1T-PtS₂ monolayer, free-standing, with one top-side S point vacancy and one Sc atom, landing site when arriving from above by r²SCAN+rVV10 => net atomic charge of Sc from Bader analysis 1.63 e, Hirshfeld atomic spin moment, Sc 0.20 μ_B, total magnetic moment 1 μ_B, nearest-neighbor Sc–Pt distance 2.46 Å
niobium monocarbide (NbC) [Fm-3m], substitutional Sc on the Nb site by DFT-r2SCAN => q_Bader(Sc) 1.70 e, μ(Sc) 0 μ_B, relaxation volume ΔV_rel 1.2 Å³, shortest Sc-C interatomic distance 2.26 Å
C-type scandia, substitutional N on the O site adjacent to a Sc monovacancy, Sc site (6 × O, 2.08–2.16 Å), q = +2 by DFT-r2SCAN => 2-atom average of the Sc net atomic charge (Bader) at 3.1 Å from the defect center 2.02 e, q_Bader(O) for one atom 3.2 Å from the defect center -1.30 e, q_Bader(O) for one atom 3.3 Å from the defect center -1.40 e, q_Bader(O) for one atom 3.4 Å from the defect center -1.40 e, q_Bader(Sc) for one atom 3.5 Å from the defect center 2.06 e, q_Bader(Sc) for one atom 3.6 Å from the defect center 2.06 e
baddeleyite-type hafnia, substitutional F on the O site adjacent to substitutional Sc on the Hf site, charge 0, on the O site with 3 Hf at 2.04 to 2.14 Å, atom: Sc with 6 O at 2.05 to 2.31 Å and 1 F at 2.19 Å, part of the defect by DFT-r2SCAN => ground-state partial charge on scandium from Bader analysis 2.12 e
platinum dialuminide (PtAl₂) [Fm-3m], Sc diffusion by exchange with a vacancy, Al-site substitutional–vacancy pair, vacancy also on the Al site by DFT-r2SCAN => Q_B(Sc, TS) from Bader charge analysis 1.64 e, μ(Sc) at the transition state 0 μ_B, transition-state relaxation volume 3.1 Å³, closest Sc-Pt contact in the saddle-point configuration 2.61 Å, closest Sc-Al contact in the saddle-point configuration 3.03 Å
IrAl [Pm-3m], Sc diffusion by exchange with a vacancy, Al-site substitutional–vacancy pair, vacancy also on the Al site by DFT-r2SCAN => net atomic charge of Sc from Bader analysis, lowest-energy state 1.59 e, Sc magnetic moment in the lowest-energy configuration 0 μ_B, defect relaxation volume in the ground state -1.6 Å³, shortest Sc-Ir distance in the lowest-energy state 2.64 Å, shortest Sc-Al distance in the lowest-energy state 2.98 Å
hafnium diboride (HfB₂) [P6/mmm], substitutional Sc on the Hf site by DFT-r2SCAN => q_Bader(Sc) 1.55 e, μ(Sc) 0 μ_B, relaxation volume ΔV_rel 0.0 Å³, shortest Sc-B interatomic distance 2.50 Å, shortest Sc-Hf interatomic distance 3.13 Å